Computed values

[r²SCAN] Mn solute at the Σ13 (320)/[001] symmetrical tilt grain boundary of fcc Cu, most stable site, one solute atom per 0.69 nm²: closest Mn-Cu separation at the solute atom = 2.68 Å, Bader charge on the Mn solute atom = 0.77 e, local magnetic moment of the Mn solute from Hirshfeld analysis = 4.13 μB, V_Vor(Mn solute) = 14.0 Å^3